Simulation summary

AuCuAl2 (space group P21/m), Cd substituting for Au, 1 in 8 / DFT (PBEsol) / near-Fermi-level density of states (DOS, window half-width ≈ 0.4 eV) 0.233 states/eV per atom
fcc Ag, (111) surface, 4.8 Å thick / DFT (PBE) / surface energy σ 0.74 J/m² [measured: Ag (Fm-3m): mean surface energy 1.14 J/m² (crystal-vapour)]
SnSi2 (space group I41/amd), (101) surface, 8.0 Å film, hydrogen-capped / PBE0 / EA 3.05 eV
Ni$_2$Pd$_4$Si$_3$ (space group Amm2, #38), (010) surface, 21.2 Å thick / DFT (r2SCAN) / near-Fermi-level density of states (DOS, window half-width ≈ 0.2 eV) 0.243 states/eV per atom
In4PN3 (space group P-43m) / DFT (PBE) / mass per unit volume 6.006 g/cc / average distance from each atom to its closest neighbor 2.263 angstrom / a-axis length 5.279 angstrom / average distance between P and its 4 nearest neighbours 2.458 angstrom / average distance between N and its 4 nearest neighbours 2.235 angstrom
ZrGeSi (space group F222, #22), (110) surface, 4.4 Å thick / DFT (PBEsol) / surface energy σ 1.64 J/m²
BaAg2TiSe4 (space group I222), (010) surface, 3.7 Å film / DFT (PBEsol) / average distance from each atom to its closest neighbor 2.536 angstrom / geometric slab thickness excluding atomic radii 2.761 angstrom / shortest nearest-neighbor distance 2.421 angstrom
1T-SnSe$_2$ (space group P$\bar{3}$m1, #164), atomically thin sheet, 5-layer slab / SevenNet-l3i5+D3(BJ) (machine-learned potential) / cleavage energy 0.34 J/m²
AlScCO (space group R$\bar{3}$m, #166), $\mathrm{As_{C}}$ center, 1 of 8 replaced / AM05 (remark: doubtful: it includes the strain energy of another functional's geometry) / energy of substitution 1.00 eV
ZnSiN$_2$ (space group R3m, #160), (11$\bar{2}$0) surface, 9.1 Å thick / SevenNet-l3i5+D3(BJ) (machine-learned potential) / surface energy σ 1.49 J/m²
ordered Ga$_{0.8}$Al$_{0.2}$P (space group R3m, #160) / DFT-LDA / average volume per atom 19.7 Å³/atom
Ti (space group Fm$\bar{3}$m, #225), (110) surface, 7.2 Å thick / rev-vdW-DF2 / near-Fermi-level density of states (DOS, window half-width ≈ 0.2 eV) 1.615 states/eV per atom